Formula & System & Method & Remark & Result \\
\hline
Si-N bond breaking in silicon nitride (modeled by the cluster Si(NH$_{2}$)$_{3}$-NH$_{2}$) by an aqueous etchant of HF plus H$_{3}$PO$_{4}$ & microsolvated by 3 additional H2O, c(preassociated etchant) = 1 mol/L, associative path & ωB97M-V/SMD//B3LYP-D4 & this method missed its lab check; another of the molecules may react from a side branch more easily; ωB97M-V's Si-N barriers are far below those from measured etch rates & free energy of activation ΔG$_{act}$ (25 °C, max. rise from reactants or any prior minimum, even off-path) 40.2 kJ mol⁻¹; per-bond log10 TST rate (rate in s⁻¹) for 1 M preassociated etchant at T = 25 °C 5.8 \\
aqueous cleavage of the Si-O bond of Si(OH)3-OB(OH)2 (a cluster model of borosilicate glass) by F⁻ with NH4⁺ & microsolvated by 3 additional H2O, c(preassociated etchant) = 1 mol/L, associative path & PBE0-D3(BJ)/SMD//B3LYP-D4 & this method missed its lab check & overall free-energy barrier ΔG‡ (25 °C, largest climb from the reactants or any earlier minimum) 50.7 kJ mol⁻¹; per-bond log10 TST rate (rate in s⁻¹) for 1 M preassociated etchant at T = 25 °C 3.9 \\
cleavage of the Ti–O bond by H$_{3}$PO$_{4}$ in water for the Ti(OH)$_{3}$-OTi(OH)$_{3}$ cluster model of TiO$_{2}$ & 4 additional explicit water molecules, 1 M etchant, pathway in which the metal first binds the incoming group & ωB97M-V/SMD//B3LYP-D4 & this method missed its lab check; a lower path may exist; the metal has fewer neighbors than in many solids, so may react far more easily than its film; the metal may hold too few waters; ωB97M-V's barriers on metals are below measured ones; forms with a further bridge, which can be much lower, were left out & overall free-energy barrier ΔG‡ (25 °C, largest climb from the reactants or any earlier minimum) 46.4 kJ mol⁻¹; log10 of the per-bond transition state theory rate in s⁻¹ at 25 °C in 1 M etchant 4.7 \\
Si-C scission of Si(OH)$_{3}$-CF$_{3}$ by OH⁻ in water, modelling a low-k film before or after plasma exposure & microsolvated by 3 extra waters, 1 mol/L etchant, associative route & PBE0-D3(BJ)/SMD//B3LYP-D4 & this method missed its lab check & overall free-energy barrier ΔG‡ (25 °C, largest climb from the reactants or any earlier minimum) 54.0 kJ mol⁻¹; log10 of the per-bond transition state theory rate in s⁻¹ at 25 °C in 1 M etchant 3.3 \\